| Formula | Space group | Functional | Result |
|---|---|---|---|
| Ca3CSe | Imm2, No. 44 | DFT-r2SCAN | volume 27 A^3/atom |
| Cu3GeO4(110) slab | C2/m, No. 12 | DFT-r2SCAN | surface energy 1.1 J m⁻² |
| GdY3RuI5 | P42/nnm | DFT-r2SCAN | maximum on-site magnetic moment 7.08 Bohr magnetons; μ_0M_s 0.00 T; magnetic energy difference ΔE = E_other − E_FM (lowest-energy other order) -14 meV per magnetic atom |
| AlMoSiO5 | Pmc21, No. 26 | DFT-r2SCAN | G-modulus 64 GPa; Young's modulus E 168 GPa |
| Al4As2Se3 | R-3m, No. 166 | r²SCAN+rVV10 | formation energy per atom -0.7 eV per atom |
| BiMnO2F | Cc, No. 9 | r²SCAN+rVV10 | maximum on-site magnetic moment 4.01 Bohr magnetons; μ_0M_s 0.00 T; magnetic energy difference ΔE = E_other − E_FM (lowest-energy other order) -50 meV per magnetic atom |
| Li4SnTe4 | Pnma, No. 62 | HSEsol | calculated energy band gap 1.5 eV |
| HgReO3 | P-1, No. 2 | r²SCAN+rVV10 | formation energy per atom -1.3 eV per atom |